When a Ta3W5(110) slab (P4/mmm, #123) (6.8 Å thick film) is calculated with DFT (r2SCAN), the surface formation energy is 3.3 J m-2.
We ran DFT-PBEsol on MgZrSb (I4/mmm, #139) and found that its density of states within about 0.2 eV of the Fermi energy is 0.436 states/eV per atom, its GH is 34.35 GPa, its E_Hill is 89.10 GPa, its elastic stiffness coefficient c11 is 104.4 GPa, its elastic stiffness coefficient c12 is 59.41 GPa and its elastic stiffness coefficient c13 is 45.57 GPa.
When Ag15In4Bi (P4/mmm, #123) is calculated with r2SCAN+SOC (remark: doubtful), the density of states within about 0.4 eV of the Fermi energy is 0.304 states/eV per atom.
When a zirconium dopant on a tantalum site (ZrTa) in ScSiGeTaO8 (I-4m2, #119) (1-in-4 replacement) is calculated with DFT (r2SCAN), the computed largest energy gap near the Fermi level is 4.301 eV and the computed energy gap between occupied and unoccupied states is 0.000 eV.
We ran hybrid DFT (HSE06) on a neutral vacancy on the sulfur sublattice (VS) (site 1 of 3) in ordered GeS0.375Se0.5Te0.125 (Cm, #8) (supercell size: 48 atoms, reference: pure elements) (remark: doubtful: it includes the strain energy of another functional's geometry) and found that its formation energy E_f is 2.2 eV.
When TiRhP (P-62m, #189) is calculated with hybrid DFT (HSE06) (remark: doubtful: it includes the strain energy of another functional's geometry), the ΔEf is -1.3 eV per atom.
When a two-dimensional crystal of HPbOI (C2/m, #12) (1L) is calculated with HISS, the computed band gap is 3.7 eV.
We ran hybrid DFT (HSE06) on a neutral native mercury interstitial (Hg_i) in Ag2HgSe2 (C2/m, #12) (cell size N_atoms = 35) and found that its computed largest energy gap near the Fermi level is 0.789 eV and its computed energy gap between occupied and unoccupied states is 0.789 eV.
We ran DFT (r2SCAN) on an Y2SSe2(010) slab (Immm, #71) (8.4 Å thick film) and found that its CBM depth below vacuum is 3.8 eV.
When Ti3S5Te (P3m1, #156) is calculated with GFN1-xTB (tight binding) (remark: doubtful: it relaxed to a cell whose proportions differ from the given one's by over 8%), the density of states within about 0.4 eV of the Fermi energy is 1.629 states/eV per atom.
We ran EAM (force field) on Au8Cu (I4/mmm, #139) (remark: without LO-TO splitting) and found that its top zone-centre optical mode is 147 cm^-1.
We ran DFT-PBEsol on a neutral vacancy on the tin sublattice (VSn) (next to 8 In and 4 Sn) in In4Sn5 (I4/mmm, #139) (cell size N_atoms = 27) and found that its density of states within about 0.4 eV of the Fermi energy is 0.483 states/eV per atom.
We ran hybrid DFT (HSE06) on an ordered PbSe0.5Te0.5(100) slab (Pmmn, #59) (8.8 Å thick film) and found that its surface formation energy is 0.2 J m-2.
We ran DFT (r2SCAN) on a V9Ir(010) slab (C2/m, #12) (8.4 Å thick film) and found that its surface formation energy is 2.8 J m-2.
When SnGe13 (P1) is calculated with DFT (r2SCAN), the density of states within about 0.4 eV of the Fermi energy is 0.026 states/eV per atom.
When Ga2Te4Se (C2/m, #12) is calculated with DFT (LDA), the ΔEf is -0.2 eV per atom.